We ran DFT-HSE06 on germanium carbide (GeC) (P42/mnm, no. 136) and found that its calculated Eg is 3.0 eV.
We ran optB86b-vdW on GaW2C (R3m, no. 160) (ε_biax = -1.2% in the (0001) plane) and found that its calculated Eg is 0.0 eV.
We ran GAM on HfTa2CN2 (Immm) and found that its average volume per atom is 11 Å3/atom.
We ran DFT-r2SCAN on CoMo3 (Pm-3n, no. 223) (remark: doubtful) and found that its formation energy per atom is 0.1 eV/atom.
When YRhIn2 (Cmcm) (+1.6% biaxial strain in the (100) plane) is calculated with DFT-r2SCAN, the longest Y bond length in the first coordination shell is 3.452 Å and the lattice strain Δd/d0 of the (100) planes is -2.154 %.
When Mo4Zr (R-3m, no. 166) is calculated with DFT-PBEsol (remark: without LO-TO splitting), the maximum zone-center phonon frequency (no LO-TO splitting) is 250 cm-1.
We ran rev-vdW-DF2 on TlCl2Br (Cm, no. 8) and found that its average volume per atom is 30 Å3/atom.
When SnCdSr (P63mc, no. 186) is calculated with r2SCAN+rVV10+SOC, the average volume per atom is 29 Å3/atom.
When InCu4Re (F-43m, no. 216) is calculated with DFT-PBEsol, the bulk modulus B0 is 183 GPa.
When Co4MoTa (F-43m, no. 216) is calculated with r2SCAN+rVV10 (remark: doubtful: a missing or small moment may come from starting with too little spin, or none), the near-Fermi-level density of states (DOS, window half-width ≈ 0.2 eV) is 1.617 states/eV per atom.
We ran DFT-r2SCAN on Ta2NbMo3 (P4/mmm) and found that its average volume per atom is 17 Å3/atom.
We ran MACE-MPA-0 (machine-learned potential) on rhombohedral lanthanum gallate (R-3c, no. 167) and found that its formation energy per atom is -2.8 eV/atom.